BaCuCrS3 (No. 63) by r2SCAN shifted to the HSE06 gap => n (E ∥ a, λ = 589 nm) 3.17, refractive index n along [010] at λ = 589 nm 2.60, refractive index for 589 nm light polarised parallel to the c-axis 2.99
Sr3Zn2In (No. 123) by r2SCAN meta-GGA => interband ε_2 at 0.5 eV 65, interband ε_2 at 0.75 eV 36, interband ε_2 at 1 eV 18, interband ε_2 at 1.25 eV 13, interband ε_2 at 1.5 eV 13, interband ε_2 at 2 eV 12